Hf(NEt2)4 adsorbed on hydroxylated anatase TiO2(001), with 4.7 terminal OH per nm², undissociated, 0.39 molecules/nm² | RPBE-D3//r2SCAN+rVV10 (remark: not checked against measurements; the gap nearly closes, so it's sensitive to the cell and method; the real surface's reconstruction is left out; at best metastable, as a reacted form is lower in r2SCAN+rVV10) | Ead (negative values indicate attraction to the surface): -1.15 eV
Hf₀.₅Zr₀.₅O₂ (polar orthorhombic Pca2₁) doped with Ga on 6.25% of the cation sublattice and charge-balanced by vacancies on 1.56% of O sites, (111) film, -1% biaxial strain, one Hf₁₅Zr₁₅Ga₂O₆₃ SQS, lowest-barrier unconstrained switching path found, 32 f.u. | DFT-r2SCAN (remark: not checked against measurements) | ferroelectric switching barrier: 20.7 meV per formula unit
gaseous NF2Cl, name: chlorodifluoroamine | r2SCAN-D4//ωB97X-D3(BJ) (remark: this method's mean absolute error is over its lab check's limit) | vertical IE: 11.76 eV
GaAs(110) with OH on every surface Ga and H on every surface As, one per atom, reaction O-H* + Hf(NMe2)4 → O-Hf(NMe2)3* + HNMe2 (first ligand exchange), 1.35 nm² slab cell | r2SCAN+rVV10 (remark: not checked against measurements) | E_ads before reaction (negative = bound): -1.28 eV | reaction energy with both reactants and products at infinite separation: -1.38 eV | energy of the adsorbed products relative to the separated reactants, before desorption: -2.07 eV | desorption energy of the volatile product: 0.69 eV
diamond cubic silicon, substitutional vanadium, charge -1, spin 1, about Td symmetry, nucleus: V with 4 Si at 2.44 to 2.45 Å, part of the defect and with the most spin | PBEsol on HSE06 geometries (remark: not checked against measurements) | eQV_zz/h (⁵¹V): 0.00 MHz
atomic Cl adsorbed on Al/Sc-terminated Al3Sc(111) | rev-vdW-DF2 | smallest bond length between Cl of the adsorbate and Al of the surface: 2.45 Å | smallest bond length between Cl of the adsorbate and Sc of the surface: 2.52 Å
SiO₂/Si₀.₇₅Ge₀.₂₅(001) stack (unstrained substrate), Si atom (bonded to 4 O at 1.61 to 1.64 Å; 1.4 Å into the amorphous SiO2 from the interface) in a stack | r2SCAN ΔSCF on HSE06 geometries (remark: atoms' shifts narrowly missed their lab check; one small model of the interface; the alloy is an ordered stand-in; the frozen core made Si's shifts 12% too large in test molecules; includes this model's interface dipole) | ΔBE(Si 2p) vs. the Si₀.₇₅Ge₀.₂₅ interior mean: 3.54 eV
the product complex of the gas-phase reaction MoO2Br2 + Si(NH2)3 → MoO2Br + SiBr(NH2)3, doublet; second reactant: a molecular model of a K centre, which is a threefold Si with an unpaired electron; surface modeled: silicon nitride | r2SCAN-D4//ωB97X-D3(BJ) (remark: not checked against measurements) | enthalpy minus the summed enthalpies of the isolated reactants, all at 298 K: -192.2 kJ/mol